hafnium silicon telluride (HfSiTe), 2D form, +2% in-plane biaxial strain by DFT-r2SCAN => WF 4.83 eV
Cs2Sn4Cl5Br5 [Cm] by PET-OMAD-S (machine-learned potential) => lowest ω_opt(Γ) (< 0 if imaginary) 16.13 cm⁻¹